First-principles data

An In atom (neighbours O at 2.12, 2.14, 2.16, 2.17 and 2.32 Å; nearest metal Zn at 3.07 Å; 5.14 Å from the defect) at an O vacancy holding one H (charge 0; as H on metal; the missing O was bonded to 4 In; nearest metals In at 2.1 Å, In at 2.2 Å, In at 2.6 Å, In at 2.7 Å and Ga at 3.6 Å) in amorphous InGaZnO4 of low density (5.53 g/cm³) was studied in LAK on r²SCAN geometries (remark: not checked against measurements; a learned potential made the glass; the isotropic part lacks core polarization; this form is never the stable one in HSE06), where its isotropic part of the ¹¹⁵In hyperfine tensor equals 8.2 MHz, its principal ¹¹⁵In hyperfine coupling constant of least magnitude equals 7.6 MHz, its second-strongest principal hyperfine coupling to the indium-115 nucleus equals 7.9 MHz and its ¹¹⁵In hyperfine coupling tensor principal component (largest in magnitude) equals 9.1 MHz.

Within HSE06 on r²SCAN geometries, an In atom (neighbours O at 2.10, 2.12, 2.19, 2.23, 2.26 and 2.38 Å; nearest metal Ga at 2.98 Å; 4.91 Å from the defect) at an O vacancy (charge +1; the missing O was bonded to 2 Ga and 1 Zn; nearest metals Ga at 1.8 Å, Zn at 2.0 Å, In at 2.5 Å, Ga at 3.0 Å and Zn at 3.2 Å) in a-In–Ga–Zn–O with cation ratio In:Ga:Zn = 2:3:1 (remark: not checked against measurements; a learned potential made the glass; it may ionize in a larger cell; this method's Ga and In couplings were 30 to 70% too small in two measured radicals; the isotropic part lacks core polarization; this form is never the stable one in HSE06) is found to have an isotropic part of the ¹¹⁵In hyperfine tensor of 191 MHz, a principal ¹¹⁵In hyperfine coupling constant of least magnitude of 188 MHz, a second-strongest principal hyperfine coupling to the indium-115 nucleus of 188 MHz and a ¹¹⁵In hyperfine coupling tensor principal component (largest in magnitude) of 196 MHz.

Within r2SCAN meta-GGA, an In atom (neighbours O at 2.02, 2.11, 2.12 and 2.18 Å; nearest metal Ga at 3.12 Å; 2.41 Å from the defect) at an O vacancy (charge +1; the missing O was bonded to 3 In; nearest metals In at 2.1 Å, In at 2.3 Å, In at 2.4 Å, In at 2.8 Å and Ga at 3.7 Å) in amorphous In-Ga-O with In:Ga = 3:1 (remark: not checked against measurements; a learned potential made the glass; it may ionize in a larger cell; this method's Ga and In couplings were 30 to 70% too small in two measured radicals; the isotropic part lacks core polarization; this form is never the stable one in HSE06) is found to have an isotropic part of the ¹¹⁵In hyperfine tensor of 415 MHz, a principal ¹¹⁵In hyperfine coupling constant of least magnitude of 405 MHz, a second-strongest principal hyperfine coupling to the indium-115 nucleus of 406 MHz and a ¹¹⁵In hyperfine coupling tensor principal component (largest in magnitude) of 435 MHz.

Within LAK on r²SCAN geometries, an In atom (neighbours O at 2.02, 2.04, 2.29, 2.30 and 2.31 Å; nearest metal Zn at 3.11 Å; 5.12 Å from the defect) at an O vacancy holding one H (charge 0; as H on metal; the missing O was bonded to 3 In; nearest metals In at 1.7 Å, Zn at 2.4 Å, In at 2.5 Å, Zn at 2.5 Å and Zn at 3.2 Å) in amorphous In-Zn oxide (In:Zn = 2:1) (remark: not checked against measurements; a learned potential made the glass; the structure isn't a minimum in HSE06; it may ionize in a larger cell; the isotropic part lacks core polarization; this form is never the stable one in HSE06) is found to have an isotropic part of the ¹¹⁵In hyperfine tensor of 17.2 MHz, a principal ¹¹⁵In hyperfine coupling constant of least magnitude of 16.7 MHz, a second-strongest principal hyperfine coupling to the indium-115 nucleus of 16.9 MHz and a ¹¹⁵In hyperfine coupling tensor principal component (largest in magnitude) of 17.9 MHz.

Within HSE06 on r²SCAN geometries, an In atom (neighbours O at 2.04, 2.08, 2.10, 2.11 and 2.25 Å; nearest metal Zn at 3.11 Å; 5.04 Å from the defect) at an O vacancy (charge +1; the missing O was bonded to 1 In, 1 Ga and 1 Zn; nearest metals Ga at 1.9 Å, Zn at 2.4 Å, In at 2.5 Å, Zn at 2.9 Å and In at 3.5 Å) in amorphous In-Ga-Zn oxide (In:Ga:Zn = 4:2:3) (remark: not checked against measurements; a learned potential made the glass; it may ionize in a larger cell; this method's Ga and In couplings were 30 to 70% too small in two measured radicals; the isotropic part lacks core polarization; this form is never the stable one in HSE06) is found to have an isotropic part of the ¹¹⁵In hyperfine tensor of 127 MHz, a principal ¹¹⁵In hyperfine coupling constant of least magnitude of 124 MHz, a second-strongest principal hyperfine coupling to the indium-115 nucleus of 124 MHz and a ¹¹⁵In hyperfine coupling tensor principal component (largest in magnitude) of 133 MHz.

An In atom (neighbours O at 2.08, 2.14, 2.17, 2.17 and 2.23 Å; nearest metal Ga at 3.14 Å; 4.77 Å from the defect) at an O vacancy holding one H (charge 0; as H on metal; the missing O was bonded to 2 Ga; nearest metals Ga at 1.6 Å, Ga at 1.9 Å, Ga at 2.6 Å, In at 3.2 Å and Ga at 3.5 Å) in amorphous In-Ga-O with In:Ga = 1:2 was studied in LAK on r²SCAN geometries (remark: not checked against measurements; a learned potential made the glass; it may ionize in a larger cell; the isotropic part lacks core polarization; this form is never the stable one in HSE06), where its isotropic part of the ¹¹⁵In hyperfine tensor equals 79.1 MHz, its principal ¹¹⁵In hyperfine coupling constant of least magnitude equals 77.4 MHz, its second-strongest principal hyperfine coupling to the indium-115 nucleus equals 77.7 MHz and its ¹¹⁵In hyperfine coupling tensor principal component (largest in magnitude) equals 82.3 MHz.

An In atom (neighbours O at 2.09, 2.10, 2.13, 2.14 and 2.15 Å; nearest metal Ga at 3.30 Å; 5.22 Å from the defect) at an O vacancy (charge +1; the missing O was bonded to 1 In, 1 Ga and 2 Zn; nearest metals Zn at 2.1 Å, Zn at 2.1 Å, In at 2.5 Å, Ga at 2.9 Å and Ga at 3.2 Å) in amorphous In-Ga-Zn oxide (In:Ga:Zn = 3:1:2) was studied in r2SCAN meta-GGA (remark: not checked against measurements; a learned potential made the glass; it may ionize in a larger cell; this method's Ga and In couplings were 30 to 70% too small in two measured radicals; the isotropic part lacks core polarization; this form is never the stable one in HSE06), where its isotropic part of the ¹¹⁵In hyperfine tensor equals 195 MHz, its principal ¹¹⁵In hyperfine coupling constant of least magnitude equals 193 MHz, its second-strongest principal hyperfine coupling to the indium-115 nucleus equals 194 MHz and its ¹¹⁵In hyperfine coupling tensor principal component (largest in magnitude) equals 198 MHz.

An In atom (neighbours O at 2.06, 2.15, 2.19, 2.19, 2.33 and 2.60 Å; nearest metal Ga at 3.02 Å; 4.52 Å from the defect) at an O vacancy (charge +1; the missing O was bonded to 3 In and 1 Ga; nearest metals Ga at 1.8 Å, In at 2.4 Å, In at 2.4 Å, In at 2.5 Å and Ga at 3.6 Å) in a-In–Ga–Zn–O with cation ratio In:Ga:Zn = 2:1:2 was studied in LAK on r²SCAN geometries (remark: not checked against measurements; a learned potential made the glass; the isotropic part lacks core polarization; this form is never the stable one in HSE06), where its isotropic part of the ¹¹⁵In hyperfine tensor equals 82.0 MHz, its principal ¹¹⁵In hyperfine coupling constant of least magnitude equals 80.0 MHz, its second-strongest principal hyperfine coupling to the indium-115 nucleus equals 81.0 MHz and its ¹¹⁵In hyperfine coupling tensor principal component (largest in magnitude) equals 83.0 MHz.

An In atom (neighbours O at 2.15, 2.16, 2.19, 2.22 and 2.25 Å; nearest metal Ga at 3.20 Å; 4.97 Å from the defect) at an O vacancy (charge +1; the missing O was bonded to 2 In and 1 Ga; nearest metals In at 1.9 Å, In at 2.0 Å, Ga at 2.3 Å, Ga at 3.6 Å and Ga at 3.6 Å) in amorphous In-Ga-O with In:Ga = 1:1 was studied in HSE06 on r²SCAN geometries (remark: not checked against measurements; a learned potential made the glass; this method's Ga and In couplings were 30 to 70% too small in two measured radicals; the isotropic part lacks core polarization; this form is never the stable one in HSE06), where its isotropic part of the ¹¹⁵In hyperfine tensor equals 78.1 MHz, its principal ¹¹⁵In hyperfine coupling constant of least magnitude equals 77.0 MHz, its second-strongest principal hyperfine coupling to the indium-115 nucleus equals 77.1 MHz and its ¹¹⁵In hyperfine coupling tensor principal component (largest in magnitude) equals 80.3 MHz.

An In atom (neighbours O at 2.07, 2.14, 2.14, 2.21 and 2.31 Å; nearest metal Ga at 2.96 Å; 5.26 Å from the defect) at an O vacancy (charge +1; the missing O was bonded to 1 In, 2 Ga and 1 Zn; nearest metals Ga at 1.8 Å, In at 1.9 Å, Ga at 2.1 Å, Zn at 2.5 Å and Zn at 3.5 Å) in amorphous In-Ga-Zn oxide (In:Ga:Zn = 1:2:1) was studied in r2SCAN meta-GGA (remark: not checked against measurements; a learned potential made the glass; this method's Ga and In couplings were 30 to 70% too small in two measured radicals; the isotropic part lacks core polarization; this form is never the stable one in HSE06), where its isotropic part of the ¹¹⁵In hyperfine tensor equals 118 MHz, its principal ¹¹⁵In hyperfine coupling constant of least magnitude equals 116 MHz, its second-strongest principal hyperfine coupling to the indium-115 nucleus equals 116 MHz and its ¹¹⁵In hyperfine coupling tensor principal component (largest in magnitude) equals 123 MHz.

An In atom (neighbours O at 2.07, 2.12, 2.14, 2.14 and 2.14 Å; nearest metal Ga at 3.29 Å; 4.64 Å from the defect) at an O vacancy (charge +1; the missing O was bonded to 3 Ga; nearest metals Ga at 1.6 Å, Ga at 1.8 Å, Ga at 2.4 Å, Ga at 3.6 Å and Ga at 3.7 Å) in amorphous In-Ga-Zn oxide (In:Ga:Zn = 1:4:1) was studied in HSE06 on r²SCAN geometries (remark: not checked against measurements; a learned potential made the glass; this method's Ga and In couplings were 30 to 70% too small in two measured radicals; the isotropic part lacks core polarization; this form is never the stable one in HSE06), where its isotropic part of the ¹¹⁵In hyperfine tensor equals 60.9 MHz, its principal ¹¹⁵In hyperfine coupling constant of least magnitude equals 57.9 MHz, its second-strongest principal hyperfine coupling to the indium-115 nucleus equals 58.4 MHz and its ¹¹⁵In hyperfine coupling tensor principal component (largest in magnitude) equals 66.3 MHz.

Within HSE06 on r²SCAN geometries, an In atom (neighbours O at 2.09, 2.09, 2.11, 2.23, 2.29 and 2.59 Å; nearest metal Zn at 2.89 Å; 4.53 Å from the defect) at interstitial H (charge 0; as H on metal; nearest metals Zn at 1.8 Å, Zn at 1.8 Å, Zn at 2.9 Å, Zn at 3.1 Å and In at 3.6 Å) in amorphous In-Zn-O with In:Zn = 1:1 (remark: a learned potential made the glass; this method's Ga and In couplings were 30 to 70% too small in two measured radicals; the isotropic part lacks core polarization; this form is never the stable one in HSE06) is found to have an isotropic part of the ¹¹⁵In hyperfine tensor of -23.5 MHz, a principal ¹¹⁵In hyperfine coupling constant of least magnitude of -21.9 MHz, a second-strongest principal hyperfine coupling to the indium-115 nucleus of -24.2 MHz and a ¹¹⁵In hyperfine coupling tensor principal component (largest in magnitude) of -24.4 MHz.

Within r2SCAN meta-GGA, an In atom (neighbours O at 2.11, 2.13, 2.14, 2.14 and 2.33 Å; nearest metal Zn at 3.02 Å; 5.2 Å from the defect) at an O vacancy (charge +1; the missing O was bonded to 2 In and 1 Ga; nearest metals Ga at 1.6 Å, In at 2.0 Å, Zn at 3.2 Å, Zn at 3.3 Å and In at 3.3 Å) in a-In–Ga–Zn–O with cation ratio In:Ga:Zn = 5:1:6 (remark: not checked against measurements; a learned potential made the glass; this method's Ga and In couplings were 30 to 70% too small in two measured radicals; the isotropic part lacks core polarization; this form is never the stable one in HSE06) is found to have an isotropic part of the ¹¹⁵In hyperfine tensor of 19.9 MHz, a principal ¹¹⁵In hyperfine coupling constant of least magnitude of 17.3 MHz, a second-strongest principal hyperfine coupling to the indium-115 nucleus of 17.8 MHz and a ¹¹⁵In hyperfine coupling tensor principal component (largest in magnitude) of 24.6 MHz.